{"compound": "zinc-blende InP", "space_group": "F-43m", "system": "Be on In's site next to S on P's site, charge 0", "method": "r2SCAN", "P Bader charge averaged over 3 atoms located 2.8 Å from the center of the defect [e]": -1.06, "In Bader charge averaged over 3 atoms located 3.3 Å from the center of the defect [e]": 0.88, "In Bader charge averaged over 5 atoms located 4.2 Å from the center of the defect [e]": 0.82, "In Bader charge averaged over 3 atoms located 5.0 Å from the center of the defect [e]": 0.82, "P Bader charge averaged over 2 atoms located 5.4 Å from the center of the defect [e]": -0.82}